Within HSE06 ΔSCF on r²SCAN+rVV10 geometries, a C atom (bonded to 2 H and 2 C; one of 2 alike) of intact adsorbed butanal on amorphous SiO$_{2}$ after drying, with 1.4 free OH/nm² and exposed, strained Si centers (adsorbate coverage of 0.69 per nm²) (remark: not checked against measurements; one small patch, and a learned potential made the glass; the surface is metastable, as it has a lower form; at best metastable, as a reacted form is lower) is found to have a core-level C 1s binding-energy shift (relative to C bonded to 2 H and 2 C in gaseous butanal, a mean over 2 such atoms) of 0.96 eV. A C atom (bonded to 3 F and C; one of 2 alike) of intact adsorbed hexafluoroacetylacetone (enol) on aminated (001)-oriented monoclinic HfO$_{2}$ with surface densities of 3.8 nm⁻² for bridging NH$_{2}$ and 3.8 nm⁻² for bridging OH (adsorbate coverage of 0.95 per nm²) was studied in HSE06 ΔSCF on r²SCAN+rVV10 geometries (remark: not checked against measurements; the surface is metastable, as it has a lower form; at best metastable, as a reacted form is lower; a bond of the surface opens), where its core-level shift of C 1s with respect to the C bonded to 3 F and C in gaseous hexafluoroacetylacetone, averaged over 2 such atoms equals -2.56 eV. A C atom (in a molecule with no bond to the surface; bonded to N and 3 C; one of 2 alike) of intact adsorbed W(NtBu)2(NMe2)2 on α-Al$_{2}$O$_{3}$ (0001) (hydroxylated, bridging OH: 15.3 nm⁻²) (adsorbate coverage of 0.73 per nm²) was studied in HSE06 ΔSCF on r²SCAN+rVV10 geometries (remark: not checked against measurements), where its core-level C 1s binding-energy shift (relative to C bonded to N and 3 C in gaseous W(NtBu)2(NMe2)2) equals -0.65 eV. Within r²SCAN ΔSCF on r²SCAN+rVV10 geometries, a C atom (in C5H5; bonded to H and 2 C, and to Pd of the surface; one of 5 alike) of reacted MgCp2 (split into C5H5Mg (on Pd) and C5H5 (on Pd)) on bare Pd(111) (coverage 0.95 per nm²) (remark: not checked against measurements; other products may be lower) is found to have a core-level C 1s binding-energy shift (relative to C bonded to H, 2 C and Mg in gaseous MgCp2, after adding the adsorbate-free surface's work function) of -0.61 eV, an initial-state part of the C 1s shift (relative to C bonded to H, 2 C and Mg in gaseous MgCp2, after adding the adsorbate-free surface's work function) of 2.25 eV and a final-state (screening) part of the C 1s shift (relative to C bonded to H, 2 C and Mg in gaseous MgCp2, after adding the adsorbate-free surface's work function) of -2.86 eV.